Calculated properties

a Ge vacancy near the interface of SiO2 on relaxed Si0.25Ge0.75(001), 9.0 Å into the Si0.25Ge0.75 from interface 2, at a site bonded to 3 Ge + 1 Si by HISS (remark: one site in one model; a nearby site is lower; a lower state of another sort isn't counted; the same calculation in HSE06 missed its lab check) → trap energy ET − EV for the 0/-1 transition, with respect to the Si₀.₂₅Ge₀.₇₅ valence band 0.31 eV